Computed values

With DFT-HSE06, we obtain for β-SrCN2 a HSE06 conduction-band complexity factor of 1, a HSE06 electron effective mass along the lightest direction of 0.53 m_0, a largest principal electron effective mass (HSE06) of 0.76 m_0, an assured Fermi surface complexity factor for electrons from HSE06 of 1, an assured conduction-band density of states effective mass at the HSE06 level of 0.59 m_0 and a HSE06 minimum same-k energy spacing from the lowest conduction band to the next near the conduction band minimum (up to 5 eV) of 3.13 eV. Calculations on Ti2Ba3O7 in #139 with DFT-HSE06 yield a HSE06 conduction-band complexity factor of 3.3, a HSE06 electron effective mass along the lightest direction of 0.44 m_0, a minimum vertical separation between the two lowest conduction bands near the CBM (HSE06) of 0.06 eV, an assured Fermi surface complexity factor for electrons from HSE06 of 3.3, an assured conduction-band density of states effective mass at the HSE06 level of 1.47 m_0 and a HSE06 minimum same-k energy spacing from the lowest conduction band to the next near the conduction band minimum (up to 5 eV) of 0.06 eV. With DFT-HSE06, we obtain for SrLa2Sc2O7 in I4/mmm a HSE06 conduction-band complexity factor of 0.9, a HSE06 electron effective mass along the lightest direction of 0.70 m_0, a largest principal electron effective mass (HSE06) of 1.24 m_0, a minimum vertical separation between the two lowest conduction bands near the CBM (HSE06) of 0.63 eV, an assured Fermi surface complexity factor for electrons from HSE06 of 0.9 and an assured conduction-band density of states effective mass at the HSE06 level of 0.78 m_0. Calculations on tetragonal double perovskite GaSr2SbO6 with DFT-HSE06 yield a HSE06 conduction-band complexity factor of 1, a HSE06 electron effective mass along the lightest direction of 0.27 m_0, a largest principal electron effective mass (HSE06) of 0.31 m_0, an assured Fermi surface complexity factor for electrons from HSE06 of 1, an assured conduction-band density of states effective mass at the HSE06 level of 0.29 m_0 and a HSE06 minimum same-k energy spacing from the lowest conduction band to the next near the conduction band minimum (up to 5 eV) of 3.94 eV. Calculations on Bi6TeO12 in #148 with DFT-HSE06 yield a HSE06 conduction-band complexity factor of 7.3, a HSE06 electron effective mass along the lightest direction of 0.58 m_0, a largest principal electron effective mass (HSE06) of 1.71 m_0, a minimum vertical separation between the two lowest conduction bands near the CBM (HSE06) of 0.40 eV, an assured Fermi surface complexity factor for electrons from HSE06 of 7.3 and an assured conduction-band density of states effective mass at the HSE06 level of 3.89 m_0. Calculations on rock-salt BaO in #225 with DFT-HSE06 yield a HSE06 conduction-band complexity factor of 3.6, a HSE06 electron effective mass along the lightest direction of 0.50 m_0, a largest principal electron effective mass (HSE06) of 0.50 m_0, an assured Fermi surface complexity factor for electrons from HSE06 of 3.6, an assured conduction-band density of states effective mass at the HSE06 level of 1.16 m_0 and a HSE06 minimum same-k energy spacing from the lowest conduction band to the next near the conduction band minimum (up to 5 eV) of 4.12 eV. With DFT-HSE06, we obtain for ordered Mg0.25Zn0.75O in #8 a HSE06 conduction-band complexity factor of 1, a HSE06 electron effective mass along the lightest direction of 0.29 m_0, a largest principal electron effective mass (HSE06) of 0.29 m_0, an assured Fermi surface complexity factor for electrons from HSE06 of 1, an assured conduction-band density of states effective mass at the HSE06 level of 0.28 m_0 and a HSE06 minimum same-k energy spacing from the lowest conduction band to the next near the conduction band minimum (up to 5 eV) of 4.39 eV. With DFT-HSE06, we obtain for Ruddlesden-Popper Al2Ho2SrO7 (remark: without spin-orbit coupling) a HSE06 conduction-band complexity factor of 1, a HSE06 electron effective mass along the lightest direction of 0.55 m_0, a largest principal electron effective mass (HSE06) of 0.62 m_0, a minimum vertical separation between the two lowest conduction bands near the CBM (HSE06) of 0.62 eV, an assured Fermi surface complexity factor for electrons from HSE06 of 1 and an assured conduction-band density of states effective mass at the HSE06 level of 0.56 m_0.